| formula | symmetry | system | method | remark | ¹⁷O HFC principal value A$_{ii}$ (lowest in magnitude) [MHz] | ¹⁷O A-tensor eigenvalue of intermediate magnitude [MHz] | largest-magnitude principal value of the ¹⁷O hyperfine tensor [MHz] | A$_{iso}$^core(¹⁷O) [MHz] |
|---|---|---|---|---|---|---|---|---|
| α-quartz silicon dioxide | P3$_2$21, no. 154 | V$_{Si}$–F$_{O}$ complex, charge -2, spin 1/2, about C1 symmetry, nucleus: O with 1 Si at 1.58 Å, 2.29 Å from the atom with the most spin | HSE06 | HSE06, which gave the structure, may spread the hole too far | -70.9 | -71.6 | -219 | 40.7 |